formula & space group & system & functional & remark & result \\
\hline
vanadium(III) nitride (VN) & P6̄m2 & Cl in an interstitial position (Clᵢ), ground-state site, kick-out geometry with Cl on the N site, Cl neighbors: 6 V and 9 N, matrix N shifted off-lattice & r²SCAN & - & partial charge on chlorine from Bader analysis -0.89 e; Cl Bader volume 12.4 Å³ \\
amorphous HfO₂ film on amorphous In₃GaZn₂O₈ & - & O atom (bonded to 3 Hf at 2.14 to 2.24 Å and 1 In at 2.29 Å; 0.5 Å into the amorphous HfO2 from the interface) in a stack & PBEsol ΔSCF on HSE06 geometries & atoms' shifts narrowly missed their lab check; one small model of the interface & O 1s core-level shift with respect to the mean binding energy in the a-HfO₂ interior 0.47 eV; initial-state ΔBE(O 1s) vs. mean line in the a-HfO₂ interior 0.59 eV; final-state contribution to the O 1s core-level shift relative to the mean line inside the amorphous HfO₂ -0.12 eV \\
Si₂H₆* on TaSi₂(101̄2) (Si-terminated) with 9.2 Cl per nm² pre-adsorbed & - & 1.53 nm² of surface per periodic cell & rev-vdW-DF2 & this method missed its lab check on clean surfaces; the surface itself rearranges; the layer rearranges into a lower form than its reference; it may split as it lands; may include a further rebuilding of the surface; the layer is metastable & surface binding energy of the adsorbate, E_b (negative if bound) -0.28 eV \\
CH₃CH(CH₃)OH* → CH₃C(CH₃)OH* + H* on Mo(110) already carrying 1.8 × 10¹⁴ CH₂CHCHCH₂/cm² & - & 1.12 nm² of surface per periodic cell & harmonic transition-state theory on RPBE//rev-vdW-DF2 & the layer has a lower arrangement that the search missed; may be too fast, as any rise to the separated fragments isn't counted; the reactant is unbound in this method, so this means little & log10(k_1/s⁻¹), forward step, T = 200 °C 2.0; log10(k_1/s⁻¹), forward step, T = 300 °C 3.9; log10(k_1/s⁻¹), forward step, T = 400 °C 5.2 \\